Calculations on the gas-phase reaction AlEt3(py) → AlEt3 + pyridine (py: pyridine) with CCSD(T)//PBE0-D3(BJ) yield a bond dissociation enthalpy at 298 K of 115.8 kJ/mol.

Calculations on the gas-phase reaction Ta(OH)4 → Ta(OH)3 + OH with ωB97M(2)//PBE0-D3(BJ) (remark: not checked against measurements) yield a bond dissociation enthalpy at 298 K of 427.8 kJ/mol.

With r²SCAN-D4//PBE0-D3(BJ), we obtain for the gas-phase reaction CoCp(CO)(SMe2) → CoCp(CO) + Me2S (remark: this method missed its lab check; a ground state's spin is unsure) a bond dissociation enthalpy at 298 K of 109.5 kJ/mol.

Calculations on the gas-phase reaction InMe2(Me-amd) → InMe(Me-amd) + Me (Me-amd: N,N'-dimethylacetamidinato) with ωB97M(2)//PBE0-D3(BJ) (remark: not checked against measurements) yield a bond dissociation enthalpy at 298 K of 277.0 kJ/mol.

Calculations on the gas-phase reaction Ge(allyl)2 → Ge(allyl) + allyl with PBE0-D3(BJ) (remark: not checked against measurements) yield a bond dissociation enthalpy at 298 K of 191.8 kJ/mol and a reaction entropy at 298 K and 1 bar of 175 J/(mol K).

With CCSD(T)//PBE0-D3(BJ), we obtain for the gas-phase reaction BCpMe2 → BMe2 + Cp (remark: not checked against measurements) a bond dissociation enthalpy at 298 K of 362.0 kJ/mol.

With ωB97M-V//PBE0-D3(BJ), we obtain for the gas-phase reaction Zr(SiCl3)(NMe2)3 → Zr(NMe2)3 + SiCl3 (remark: not checked against measurements) a bond dissociation enthalpy at 298 K of 330.3 kJ/mol, a Gibbs energy of reaction at 298 K and 1 bar of 274 kJ/mol, a Gibbs energy of reaction at 500 K and 1 bar of 233 kJ/mol and a Gibbs energy of reaction at 700 K and 1 bar of 192 kJ/mol.

Calculations on the gas-phase reaction Ge(NMe2)3 → Ge(NMe2)2 + NMe2 with ωB97M-V//PBE0-D3(BJ) (remark: not checked against measurements) yield a bond dissociation enthalpy at 298 K of 98.2 kJ/mol, a Gibbs energy of reaction at 298 K and 1 bar of 44 kJ/mol, a Gibbs energy of reaction at 500 K and 1 bar of 7 kJ/mol and a Gibbs energy of reaction at 700 K and 1 bar of -30 kJ/mol.

Calculations on the gas-phase reaction V(iPr)Cl3 → VCl3 + iPr with CCSD(T)//PBE0-D3(BJ) (remark: the program warned about an electronic state) yield a bond dissociation enthalpy at 298 K of 197.7 kJ/mol.

Calculations on the gas-phase reaction BiCl → Bi + Cl with r²SCAN-D4//PBE0-D3(BJ) (remark: not checked against measurements; spin-orbit coupling is treated only roughly) yield a bond dissociation enthalpy at 298 K of 302.7 kJ/mol.

With CCSD(T)//PBE0-D3(BJ), we obtain for the gas-phase reaction Y(allyl)3 → Y(allyl)2 + allyl (remark: not checked against measurements; the program warned about an electronic state) a bond dissociation enthalpy at 298 K of 311.9 kJ/mol.

Calculations on the gas-phase reaction GeMe3(OEt) → GeMe3 + OEt with ωB97M-V//PBE0-D3(BJ) (remark: not checked against measurements) yield a bond dissociation enthalpy at 298 K of 385.7 kJ/mol, a Gibbs energy of reaction at 298 K and 1 bar of 331 kJ/mol, a Gibbs energy of reaction at 500 K and 1 bar of 291 kJ/mol and a Gibbs energy of reaction at 700 K and 1 bar of 252 kJ/mol.

Calculations on the gas-phase reaction Zr(OH) → Zr + OH with PBE0-D3(BJ) (remark: not checked against measurements; spin-orbit coupling is treated only roughly; a ground state's spin is unsure) yield a bond dissociation enthalpy at 298 K of 501.2 kJ/mol and a reaction entropy at 298 K and 1 bar of 112 J/(mol K).

With PBE0-D3(BJ), we obtain for the gas-phase reaction Hf(MeCp)Me3 → Hf(MeCp)Me2 + Me (remark: not checked against measurements) a bond dissociation enthalpy at 298 K of 318.5 kJ/mol and a reaction entropy at 298 K and 1 bar of 166 J/(mol K).

With ωB97M-V//PBE0-D3(BJ), we obtain for the gas-phase reaction TiBr(OMe)3 → TiBr(OMe)2 + OMe (remark: not checked against measurements; unsure, as CCSD(T) disagrees) a bond dissociation enthalpy at 298 K of 369.0 kJ/mol, a Gibbs energy of reaction at 298 K and 1 bar of 312 kJ/mol, a Gibbs energy of reaction at 500 K and 1 bar of 271 kJ/mol and a Gibbs energy of reaction at 700 K and 1 bar of 230 kJ/mol.

Calculations on the gas-phase reaction NbHCl4 → NbCl4 + H with CCSD(T)//PBE0-D3(BJ) (remark: not checked against measurements) yield a bond dissociation enthalpy at 298 K of 194.6 kJ/mol.